DFT results

bare Ru(0001) surface, reaction [C4H7O]* + Hf(NMe2)4 → NMe2* + [C4H7O]Hf(NMe2)3* (Hf(NMe2)4 = tetrakis(dimethylamido)hafnium) at a full inhibitor layer of butanal (bound by butanal → C4H7O* + ½ H2; 3.8 per nm²), 1.57 nm² cell
functional: rev-vdW-DF2//r2SCAN+rVV10
remark: not checked against measurements; from a constrained structure, not a true saddle
transition-state level, with the zero of energy at the separated reactants: 0.93 eV
activation energy from the adsorbed state: 1.56 eV

gas-phase reaction e + RuI(CO)$_{4}$ → CO⁺ + RuI(CO)$_{3}$ + 2e
functional: ωB97M-V//ωB97X-D3(BJ)
remark: not checked against measurements
thermodynamic threshold (T = 0 K): 15.19 eV

HCl adsorbed on fluorinated α-Al2O3(0001), with 15.3 bridging F per nm², coverage 0.73 per nm², intact
functional: r2SCAN+rVV10
shortest non-bonded adsorbate H to surface F distance: 2.42 Å
largest adsorption-induced change in Cl-H bond length: 0.002 Å

monoclinic HfO$_{2}$ (P2$_{1}$/c, #14), S substitutional on O, charge 0, on the O site with 3 Hf at 2.04 to 2.14 Å, atom: O with 4 Hf at 2.08 to 2.26 Å, 4.3 Å from the defect
functional: HSE06 ΔSCF on r2SCAN geometries
remark: such values missed their lab check
ΔE$_{B}$(O 1s) relative to the same site in the perfect lattice: 0.30 eV
O 1s core-level shift with respect to the site-averaged pristine bulk value: 0.56 eV

amorphous InGaZnO$_{4}$ with 6.9 OH/nm², reaction Hf(NMe2)4 → Hf(NMe2)3* + NMe2* (Hf(NMe2)4 = tetrakis(dimethylamido)hafnium), 1.16 nm² cell
functional: optB88-vdW//r2SCAN+rVV10
remark: r2SCAN+rVV10 missed its lab check on barriers; a lower, reacted state exists; crowded by its periodic images; one patch of a glass that a learned potential made; the saddle may be that of another motion; the slab has a lower form
activation energy from the adsorbed state: 0.90 eV

Si$_{4}$O$_{5}$N$_{2}$ in the amorphous state, one Kr atom, at one cell's lowest site, centred 2.86 Å from the nearest atom of the undisturbed glass, closest contact Kr to O 2.96 Å
functional: rev-vdW-DF2 on r2SCAN+rVV10 geometries
remark: not checked against measurements; a learned potential made the glass
E$_{sol}$ (vs. free gas, < 0 if bound): 0.12 eV

Si(100)-(2×1), with one F on each dimer atom, one impact of a neutral 25 eV Ar atom, incident along the normal, on a line that passes 1.28 Å from F 1.5 Å above the top and 1.26 Å from Si at the top, slab at 0 K
functional: RPBE on r2SCAN geometries
remark: not checked against measurements; one trajectory, not a mean
post-impact energy of the relaxed slab and all species leaving it, kinetic energy excluded, with respect to the original slab and the isolated projectile: 1.95 eV

isolated system of one neutral fluorine atom and one neutral argon atom, lowest electronic state found, spin-unrestricted
functional: scalar-relativistic r2SCAN
mean-square total spin ⟨S²⟩ at a distance of 0.35 Å: 0.77
mean-square total spin ⟨S²⟩ at a distance of 0.4 Å: 0.79
mean-square total spin ⟨S²⟩ at a distance of 0.45 Å: 0.75
mean-square total spin ⟨S²⟩ at a distance of 0.5 Å: 0.75
mean-square total spin ⟨S²⟩ at a distance of 0.6 Å: 0.75
mean-square total spin ⟨S²⟩ at a distance of 0.7 Å: 0.75

gaseous WClBr3⁻, quartet, anion of: tribromochlorotungsten
functional: ωB97M-V//ωB97X-D3(BJ)
remark: the doublet is spin-contaminated, so the true gap may differ much
doublet–quartet electronic energy gap (E$_{D}$ − E$_{Q}$): 0.36 eV

bilayer of MoSSe (S-Mo-Se from the bottom) in AbA AcA stacking, sites lettered from the bottom, anions in capitals
functional: optB86b-vdW
remark: not checked against measurements
electrostatic potential offset between vacuum plateaus (top minus bottom): 1435.9 mV

aqueous Ge-O scission with H$_{3}$PO$_{4}$ as the etching species (Ge(OH)$_{3}$-OSi(OH)$_{3}$ cluster for SiGe oxide), 3 further explicit waters, etchant at 1 mol/L, associative path
functional: ωB97M-V/SMD//B3LYP-D4
remark: this method missed its lab check
gas-phase electronic contribution to the activation free energy at 25 °C: -140.3 kJ/mol
ΔΔG‡_solv (continuum model, 25 °C): 110.3 kJ/mol
zero-point energy contribution to the Gibbs free energy of activation at 25 °C: 4.0 kJ/mol
thermal enthalpy part of the Gibbs energy barrier at 25 °C: -7.1 kJ/mol
−TΔ‡S (25 °C): 74.1 kJ/mol

wurtzite GaN (P63mc), interstitial W, net spin 1 μB at charge +1 and 0 μB at charge 0
functional: HSE06
remark: the same atoms are lower as another defect; such energies were too low in their lab check
vertical defect-to-conduction-band transition energy, initial charge 0: 0.98 eV
vertical transition energy for radiative hole capture, initial charge state 0: 2.23 eV